| Formula | Space group | Functional | Result |
|---|---|---|---|
| CaHf2Zn9 | R-3m, #166 | r2SCAN | μ0M 0.087 T; spin polarization of the density of states at the Fermi level -10 % |
| Ta2IrSi2 | C2/m, #12 | r2SCAN | DOS at EF with SOC 0.29 per eV per atom; cohesive energy per atom with spin-orbit coupling (SOC) 6.77 eV per atom |